Simulation summary

orthorhombic Y<sub>6</sub>NiZnSn in #71 was studied in r2SCAN meta-GGA, where its ΔH<sub>f</sub> equals -0.40 eV atom⁻¹. Within r2SCAN meta-GGA, cubic CsPb<sub>6</sub> in #202 is found to have a volumetric mass density of 6.41 g/cc, a decomposition energy (negative if stable) of 43 meV per atom and an E<sub>coh</sub> per atom of 2.62 eV atom⁻¹.